[DFT (LDA)] HfPtS2Se2 (P2/m): calculated bandgap energy = 0.4 eV
[PBE+D3(BJ)] 1T-hafnium disulfide, uniaxial [1-100] strain of +1%: lowest q = 0 optical phonon frequency ν_opt (minus sign if imaginary) = 148.4 cm^-1, mean high-frequency relative permittivity = 8.926, long-wavelength refractive index n∞ averaged over polarisation directions = 2.988 [experimental value: unstrained HfS2 (CdI2 type, P-3m1): electronic permittivity 5.3 (in the basal plane, 298 K, infrared reflectance); unstrained HfS2 (P-3m1): refractive index 2.49]